First-principles data

With HSE06 on r²SCAN geometries, we obtain for an O atom (of a hydroxyl; neighbours Zn at 1.93 Å (which has 4 O), Zn at 1.98 Å (4 O); H at 0.980 Å; 0.98 Å from the defect) at interstitial H (charge -1; as a hydroxyl; nearest metals Zn at 2.4 Å, Zn at 2.5 Å, Zn at 2.6 Å, Ga at 2.6 Å and Zn at 3.0 Å) in amorphous phase of In-Ga-Zn-O with 1:3:6 cation stoichiometry (remark: such values missed their lab check; a learned potential made the glass; metals trap two of the electrons, and in HSE06 such forms are almost never as stable as charge +1; includes a lasting rearrangement of the glass) a C_Q (e²qQ/h) of ¹⁷O of 6.06 MHz and a η (EFG) of 0.73.

Calculations on an O atom (in C5H13O2Si; bonded to C and Si; one of 2 alike) of the adsorbed product of the step Si-H* + Si(nPr)(OMe)3 → Si-Si(nPr)(OMe)2* + MeOH on Si(100)-(2×1), with one H on each dimer atom (coverage 0.85 per nm²) with r²SCAN+rVV10 (remark: the product may have lower forms) yield an O–C bond length of 1.42 Å, an O–Si bond length of 1.65 Å and a height h above the top non-H atom of the adsorbate-free slab of 2.1 Å.

Calculations on CaMg2 (P63/mmc) (r2SCAN structure) with r²SCAN + Boltzmann transport with a constant mean free path (remark: this method missed its lab check; the bands' parts of the mean Hall coefficient nearly cancel, so unequal scattering could change even its sign) yield an apparent carrier concentration from the magnitude of the mean Hall coefficient at 295 K of 2.01 ×10²² cm⁻³ and a μ<sub>H</sub>(295 K) per nm of mean free path of 1.84 cm²/Vs.

Calculations on CaAg (Cmcm) with r²SCAN+SOC + Boltzmann transport (remark: the same calculation in r2SCAN missed its lab check) yield a phonon-limited electrical resistivity along a at 373 K of 19.2 μΩ-cm, a ρ<sub>ph</sub> along the b axis at 373 K of 17.2 μΩ-cm, a ρ<sub>c</sub>(373 K), phonon-limited of 9.51 μΩ-cm and a direction-averaged phonon-limited resistivity at 373 K of 13.9 μΩ-cm.

Calculations on the gas-phase dissociation TaCl(OEt) → Ta(OEt) + Cl with B2GP-PLYP-D3(BJ)//ωB97X-D3(BJ) (remark: not checked against measurements; a ground state's spin is unsure; spin-contaminated) yield an energy required to break the bond at T = 0 K of 5.48 eV.

With HSE06 on r²SCAN+rVV10 geometries, we obtain for ferroelectric orthorhombic (Pca2_1) HfO<sub>2</sub> with 1.56% uncompensated oxygen vacancies (per O site) ((001) film at +2% biaxial strain, Hf32O63 cell, lowest unconstrained path found for polarization reversal in 32 formula units) (remark: the saddle is unconfirmed) a calculated energy gap (at the transition state) of 2.55 eV.

Calculations on O adatom on a freestanding 1T-phase ZrS<sub>2</sub> monolayer with HSE06 (remark: the same atoms are lower as another defect; not checked against measurements) yield a binding energy of the free neutral atom to the sheet (positive if bound) of 3.14 eV.

Calculations on gaseous Pt(MeCp)Me2 (name: dimethyl(methylcyclopentadienyl)platinum) with B2GP-PLYP-D3(BJ)//ωB97X-D3(BJ) (remark: not checked against measurements) yield a vertical ionization energy of 6.73 eV, a first adiabatic ionization energy of 6.53 eV, an EA_v of 1.17 eV, an EA_adiab of 1.63 eV and a vertical detachment energy of the anion of 2.26 eV.

Calculations on wurtzite AlN with B on 16.7% of the cation sites ((0001) film at 0% biaxial strain, one quasi-random Al40B8N48 cell, single domain) with PBEsol (remark: not checked against measurements) yield an e<sub>33</sub> of 1.37 C/m², an e<sub>31</sub> of -0.55 C/m², an e<sub>15</sub> of -0.22 C/m² and a piezoelectric stress constant e<sub>31</sub>,f of a clamped thin film of -0.97 C/m².

With r²SCAN on HSE06 geometries, we obtain for iridium replacing gallium in IGZO (P2/m) (Ga and Zn ordered in rows, charge +1, spin 1/2, about Cs symmetry, nucleus: Ir with 5 O at 1.89 to 2.06 Å, part of the defect and with the most spin) a ∫(ρ↑ − ρ↓) dV over the atom's Voronoi cell of 0.618 electrons.

With PBEsol ΔSCF on r²SCAN+rVV10 geometries, we obtain for a C atom (in a molecule with no bond to the surface; bonded to H and 2 C; one of 5 alike) of intact adsorbed aniline on a-SiO<sub>2</sub> with CH<sub>3</sub> bonded to surface Si at 4.1 groups/nm² (surface concentration Γ = 0.69 nm⁻²) (remark: not checked against measurements; one small patch, and a learned potential made the glass) a core-level C 1s binding-energy shift (relative to C bonded to H and 2 C in gaseous aniline, 1.39 and 1.40 Å from its heavy neighbours) of -1.21 eV.

Calculations on SiGe (F-43m) with Sb on 3.12% of the Ge sites (7.3×10²⁰ cm⁻³) (ordered alloy, periodic array of neutral dopants, at the undoped r2SCAN lattice, no spin-orbit coupling) with TASK on r²SCAN geometries (remark: the same calculation in HSE06 missed its lab check) yield a calculated ΔE<sub>g</sub> on doping (host-like band edges) of -0.032 eV.

With r²SCAN+rVV10, we obtain for the reaction Si-O + HF → Si-F + H-O of one molecule with one Si-O bond in organosilicate glass (SiCOH) with one methyl group to three Si (modelled as Si30C10O55H30) (at one 1.64 Å bond picked for a low transition state, with the attacked Si bonded to 3 O and 1 C, and the leaving O to 2 Si at an angle of 124° to the bond, with the molecule beside it, before it reacts) (remark: the glass is a bond-switching model) a Si–O distance (attacked atom to leaving atom) of 1.67 Å, a Si–F distance (attacked atom to the molecule's F) of 3.32 Å, a separation between the incoming molecule's F and the transferred H of 0.96 Å and an O···H distance (leaving atom to transferred atom) of 1.66 Å.

With harmonic transition-state theory on RPBE//rev-vdW-DF2, we obtain for dissociation of adsorbed CHOH into COH* and H* on Si-terminated C54 TiSi<sub>2</sub>(111) a log10 of the forward rate constant in s⁻¹ at 200 °C of 7.4, a log10 of the forward rate constant in s⁻¹ at 300 °C of 8.4, a log10 of the forward rate constant in s⁻¹ at 400 °C of 9.2 and a common logarithm of the rate constant of the back reaction in s⁻¹ per site, at 300 °C and unit coverages of 9.0.

Calculations on an O atom (bonded to 1 In, 1 Ga and 2 Zn; 3.24 Å from the defect) at interstitial H (charge -1; as a hydroxyl; nearest metals Zn at 2.5 Å, Zn at 2.6 Å, In at 2.6 Å, In at 2.8 Å and Ga at 2.8 Å) in amorphous phase of In-Ga-Zn-O with 2:1:1 cation stoichiometry with HSE06 on r²SCAN geometries (remark: such values missed their lab check; a learned potential made the glass; metals trap two of the electrons, and in HSE06 such forms are almost never as stable as charge +1; includes a lasting rearrangement of the glass) yield a C_Q (e²qQ/h) of ¹⁷O of -2.42 MHz.

Calculations on the Ti-terminated rock-salt TiN(111) / C54 TiSi2(001) junction (stacking order from bottom to top, 7:3 coincidence of surface cells, maximum strain 2.3%, 18° twist between close-packed rows of successive crystals, axes chosen so that a < b < c) with PBEsol (remark: the same calculation in r2SCAN missed its lab check; an idealized interface) yield an interfacial work of adhesion between the TiN underlayer and the TiSi<sub>2</sub> overlayer of 4.01 J/m².